Simulation summary

amorphous In-Ga-Zn oxide (In:Ga:Zn = 2:1:2), In atom (bonded to 6 O at 2.13 to 2.46 Å), defect-free, quenched sample 1 by DFT (r2SCAN) (remark: such values missed their lab check, which had only other elements; a learned potential made the glass) -> quadrupole coupling constant C_Q of ¹¹⁵In 120 MHz, EFG asymmetry parameter η 0.88
PtPb3Bi (P42/mnm), r2SCAN structure by LAK (remark: without dispersion, so weakly bound layers or chains may lie too far apart) -> ρ₀λ product along a (constant mean free path approximation) 29.9 ×10⁻¹⁶ Ω m², resistivity–mean free path product for transport along c, constant-λ approximation 14.9 ×10⁻¹⁶ Ω m², ρλ product (constant mean free path, from the direction-averaged conductivity) 22.4 ×10⁻¹⁶ Ω m²
amorphous InGaZnO4 of low density (4.75 g/cm³), In atom (bonded to 6 O; to 5 O without the defect; 2.85 Å from the defect) at interstitial H (charge +1; as a hydroxyl; nearest metals In at 2.8 Å, In at 2.8 Å, Ga at 2.8 Å, In at 2.9 Å and Ga at 2.9 Å) by HSE06 on r2SCAN geometries (remark: such values missed their lab check, which had only other elements; a learned potential made the glass) -> quadrupole coupling constant C_Q of ¹¹⁵In 271 MHz
gas-phase ion-pair formation e⁻ + Si(vinyl) → Si⁻ + C2H3⁺ + e⁻ by CCSD(T)//ωB97X-D3(BJ) (remark: not checked against measurements) -> thermochemical threshold at 0 K 10.63 eV
180° ferroelectric domain wall lying in the (11-20) plane of wurtzite AgI, armchair boundary between domains of opposite polarity by LDA on r2SCAN+rVV10 geometries (remark: not checked against measurements; a lower form on the path isn't counted) -> domain-wall energy 5.9 mJ/m², energy barrier for domain-wall motion by one step, per unit area 46.5 mJ/m²
benzotriazole adsorbed on bare β-Mo2N(001), coverage 0.69 per nm², intact by rev-vdW-DF2 (remark: the same calculation in r2SCAN+rVV10 missed its lab check; the surface is metastable, as it has a lower form) -> energy of adsorption, negative when adsorption is favorable -2.81 eV
gas-phase reaction [Pb(NH2)2]2 → 2 Pb(NH2)2 by a collision-limit estimate on r2SCAN-D4//PBE0-D3(BJ) (remark: not checked against measurements) -> upper limit of log10 k∞ (k∞ in s⁻¹) at 200 °C 2.9, upper limit of log10 k∞ (k∞ in s⁻¹) at 300 °C 5.8, upper limit of log10 k∞ (k∞ in s⁻¹) at 400 °C 7.9
NiAs-type PtSb, relaxed using the r2SCAN functional by PBEsol + Boltzmann transport with a constant mean free path (remark: not checked against measurements) -> three-axis-averaged transverse orbital Δρ/ρ(0) at Bℓ = 100 T nm (ℓ the mean free path) 1.6 %, three-axis-averaged transverse orbital Δρ/ρ(0) at Bℓ = 1000 T nm (ℓ the mean free path) 36 %, longitudinal Lorentz-force magnetoresistance Δρ/ρ_0 (three-axis mean, B × mean free path = 100 T nm) 0.62 %, longitudinal Lorentz-force magnetoresistance Δρ/ρ_0 (three-axis mean, B × mean free path = 1000 T nm) 15 %